| Compound | Space group | System | Theory | Remark | Result |
|---|---|---|---|---|---|
| Ti<sub>2</sub>CrZn | P4/mmm, #123 | (110) surface, 6.5 Å film | DFT-PBEsol | - | surface energy 2.3 J/m2 |
| In<sub>3</sub>GaAl<sub>4</sub>Sb<sub>3</sub>As<sub>5</sub> | Pm, #6 | - | DFT-HSE06 | - | mean distance from Sb to its 4 nearest neighbours 2.675 Å; mean distance from As to its 4 nearest neighbours 2.564 Å |
| Ca<sub>2</sub>CoNiN<sub>2</sub> | P4<sub>2</sub>/mnm, #136 | O substituting for N, 1 in 8 | DFT-PBEsol | - | substitution energy -2.2 eV |
| LaAg<sub>4</sub>Al<sub>2</sub> | I4/mmm, #139 | (100) surface, 10.4 Å film | MS-B86bl | doubtful: it includes the strain energy of another functional's geometry | surface energy 1.1 J/m2 |
| SnGeSi10 | Pmm2 | Co substituting for Si (site 7 of 10), 1 in 20 | MACE-MPA-0 (machine-learned potential) | - | substitution energy 1.1 eV |
| Ti<sub>7</sub>Sn<sub>4</sub> | R-3m, #166 | - | r²SCAN+D3(BJ)-ATM | - | energy of formation -0.4 eV/atom |
| MgPbF6 | R-3 | Bi substituting for Pb, 1 in 4 | DFT-PBEsol | - | substitution energy -0.3 eV |
| Nb4Mn5Al | P4/mmm | - | MACE-MPA-0 (machine-learned potential) | - | shear modulus (Hill average) 83.80 GPa; Young's modulus (Hill average) 219.9 GPa; elastic constant C11 329.7 GPa; elastic constant C12 134.0 GPa; elastic constant C13 122.2 GPa; elastic constant C33 338.2 GPa |
| Ca<sub>4</sub>Zn<sub>3</sub>In | I4/mmm, #139 | (100) surface, 7.8 Å film | N12 | - | density of states within about 0.2 eV of the Fermi level 0.893 states/eV per atom |
| Gd2Mo3O12 | P-421m | Cl substituting for O (site 3 of 4), 1 in 24 | MS1 | doubtful | net spin moment of the cell 27 μB; largest spin moment on one atom 6.817 μB |
| ZnIn2 | Fm-3m | Cd substituting for In, 1 in 16 | vdW-DF-cx | doubtful | density of states within about 0.4 eV of the Fermi level 0.346 states/eV per atom |
| Nb<sub>5</sub>S<sub>2</sub> | I4/mmm, #139 | (110) surface, 11.8 Å film | r²SCAN+rVV10 | - | work function 4.2 eV |
| KLaTa<sub>2</sub>O<sub>6</sub> | Fm-3m, #225 | F substituting for O, 8.33% F | DFT-r2SCAN | - | lattice constant a 8.099 Å; mean distance from the doped site to its 2 nearest neighbours 2.152 Å; change in volume per atom 1.819 % |
| NbIr | - | slab model of the (001) surface, about 10 Å thick, with Hf for the outermost Nb | DFT-PBEsol | - | density of states within about 0.2 eV of the Fermi level 0.767 states/eV per atom |
| Y<sub>2</sub>Cu<sub>3</sub>Al<sub>2</sub> | C2/m, #12 | - | GAM | - | energy of formation -0.2 eV/atom |
| BaSrCuSb | F-43m, #216 | - | DFT-HSE06 | - | calculated band gap 0.6 eV |
| Sr<sub>2</sub>Ca<sub>2</sub>Bi<sub>2</sub>S | I4/mmm, #139 | (100) surface, 12.9 Å film | HSE12 | - | calculated smallest direct gap 0.435 eV |
| Li5Cu | Amm2 | - | DFT (LDA) | doubtful: it includes the strain energy of another functional's geometry | energy of formation 0.0 eV/atom |
| TiRhCu | Cmcm | - | DFT-r2SCAN | - | density of states within about 0.4 eV of the Fermi level 0.680 states/eV per atom |
| Y<sub>2</sub>IrNi | P2<sub>1</sub>/m, #11 | - | DFT-PBEsol | - | energy of formation -0.6 eV/atom |
| Ag<sub>4</sub>Zn | C2/m, #12 | (110) surface, 10.2 Å film | HSEsol | - | density of states within about 0.2 eV of the Fermi level 0.271 states/eV per atom |
| Hf<sub>3</sub>Ru<sub>2</sub>Pd | P4/mmm, #123 | (110) surface, 9.0 Å film | BEEF-vdW | - | work function 4.3 eV |
| ZrSnSe<sub>4</sub> | P2/m, #10 | - | r²SCAN+D3(BJ) | - | density of states within about 0.2 eV of the Fermi level 0.164 states/eV per atom |
| ordered In<sub>0.2</sub>Al<sub>0.8</sub>N | I-4, #82 | (100) surface, 10.6 Å film | DFT-PBEsol | - | electron affinity 5.1 eV |
| KLiHgF<sub>6</sub> | P312, #149 | neutral He interstitial, 27-atom cell | HSEsol | doubtful: the average over energy may be far from the value at the Fermi level itself, and can even change the other way | density of states within about 0.4 eV of the Fermi level 0.548 states/eV per atom |
| VWTaC<sub>3</sub> | P3m1, #156 | (11-20) surface, 7.6 Å film | DFT-HSE06 | - | work function 4.2 eV |
| MgSn<sub>2</sub> | P-62m, #189 | In substituting for Mg, 1 in 12 | DFT-HSE06 | - | density of states within about 0.4 eV of the Fermi level 0.434 states/eV per atom |
| MgTi<sub>2</sub>Mo | P4/mmm, #123 | - | PET-OMAD-S (machine-learned potential) | - | energy of formation 0.0 eV/atom |
| Ti<sub>4</sub>Nb<sub>3</sub>C<sub>3</sub>N<sub>4</sub> | I4mm, #107 | P substituting for N (next to 1 Nb and 5 Ti), 25% P | DFT-r2SCAN | - | lattice constant a 3.123 Å; lattice constant c 32.90 Å; mean distance from the doped site to its 6 nearest neighbours 2.543 Å; change in volume per atom 10.78 % |
| VGaO3 | Cmcm | (010) surface, 12.1 Å film | DFT-PBEsol | not the ground state | net moment 0.4 μB/atom |
| strontium dioxide | Immm, #71 | (100) surface, 10.5 Å film | PBEsol+D3(BJ) | - | ionization energy 3.1 eV |
| Ba<sub>2</sub>RhNi | R3m, #160 | neutral Ni vacancy, 28-atom cell, from the pure elements | r²SCAN+rVV10 | doubtful: it includes the strain energy of another functional's geometry | defect formation energy 0.9 eV |